Computed values

| compound | space group | case | theory | remark | result | experiment |
|---|---|---|---|---|---|---|
| Al1 Cu2 Ir1 | #139 | on the lattice of NiCu2Al | r2SCAN meta-GGA | - | mean NN distance 2.488 angstrom; mean distance between the iridium site and the 12 closest atoms 2.547 angstrom | - |
| SrTiO3 (strontium titanium trioxide) | #148 | - | PBEsol+DMFT | - | largest long-lived d-shell local moment in the paramagnetic state 0.053 μB; max. instantaneous d moment 1.165 μB | - |
| P3 Se2 Te1 Y6 | #12 | - | r2SCAN+D3(BJ) | - | D(E) averaged from about 0.4 eV below to about 0.4 eV above EF 0.328 states/eV per atom | - |
| Ag1 Al3 Ti2 | #65 | +1.5% biaxial strain in the (010) plane | GGA-PBEsol | without LO-TO splitting | top zone-centre optical mode 321 1/cm | - |
| LaWN3 (lanthanum tungsten nitride) | #63 | - | GGA-PBEsol | doubtful | hole effective mass (harmonic mean over directions) 1.127 m_0 | - |
| Pb1 Si5 Sn2 | #111 | -2.25% uniaxial strain along [001] | HSE06 hybrid DFT | - | atomic volume 25 Å^3/atom | - |
| Te (tellurium) | #148 | at 1.5 GPa | HSE06 hybrid DFT | - | a-axis length 12.19 angstrom; length of lattice vector c 4.691 angstrom; theoretical density 6.317 g/cm3; mean NN distance 2.804 angstrom; shortest Te–X distance (X in the first shell) 2.804 angstrom; maximum first-shell Te–neighbour separation r_max 3.461 angstrom | Te (hexagonal-rhombohedral, P3121) at ambient pressure: density 6.24 g/cm³ (293 K) |
| ordered Sr0.5Ca0.5S | #166 | - | GGA-PBEsol | - | atomic volume 24 Å^3/atom | - |
| ordered W0.5Mo0.5Se0.25S1.75 | #1 | - | r2SCAN+D3(BJ) | - | E_f -1.0 eV/atom | - |
| ordered Cd0.25Zn0.75Se0.75Te0.25 | #160 | - | DFT-LDA | - | lowest zone-centre optic mode frequency (negative when imaginary) 54.19 1/cm | - |
| Br6 K2 Th1 | #162 | -1% uniaxial strain along [11-20] | r2SCAN+rVV10+SOC | - | atomic volume 39 Å^3/atom | - |
| Al5 As5 Ga1 P1 | #156 | - | WC | - | calculated Eg^dir 1.210 eV | - |
| Pb3 S2 Se1 | #15 | - | LDA (VWN) | - | calculated energy gap 0.3 eV | - |
| In1 La6 Tl3 | #25 | - | r2SCAN meta-GGA | - | average distance from Tl to its 9 nearest neighbors 3.383 angstrom | - |
| MgGeN2 (magnesium germanium nitride) | #160 | - | RPA@r2SCAN | - | E_f -0.5 eV/atom | - |
| AlZr | P4/nmm | - | SCAN+rVV10 | doubtful: it includes the strain energy of another functional's geometry | E_f -0.2 eV/atom | AlZr (Cmcm): formation enthalpy -85 kJ/mol |
| Ca1 In3 Sc2 | #10 | - | r2SCAN meta-GGA | - | a-axis length 4.273 angstrom; b 4.711 angstrom; length of lattice vector c 7.542 angstrom; theoretical density 5.412 g/cm3; mean NN distance 3.124 angstrom; average distance from Ca to its 12 nearest neighbors 3.283 angstrom | - |
| ordered HgS0.25Te0.75 | #8 | - | HSE06 hybrid DFT | - | calculated energy gap 0.0 eV | - |
| Ba1 Ca4 Cd1 | #123 | +3% biaxial strain in the (001) plane, other dimensions held | r2SCAN+D3(BJ)+SOC | - | calculated energy gap 0.0 eV | - |
| ordered Rb0.8Cs0.2H | #166 | - | GGA-PBEsol | doubtful | hole effective mass (harmonic mean over directions) 0.765 m_0 | - |
| orthorhombic copper metagermanate | #51 | -1% biaxial strain in the (001) plane | optB86b-vdW+U | not the ground state | magnetic moment per atom 0.2 Bohr magnetons per atom | - |
| NaH3N3C3O3Cl | #160 | -2.25% biaxial strain in the (0001) plane | HLE16 | - | calculated Eg^dir 4.879 eV | - |
| Ag1 Sn2 Te3 | #71 | +3% uniaxial strain along [010] | HSE06 hybrid DFT | - | atomic volume 29 Å^3/atom | - |
| VNi2Si2 | P4/mbm | - | DFT-LDA | - | D(E) averaged from about 0.2 eV below to about 0.2 eV above EF 0.783 states/eV per atom | - |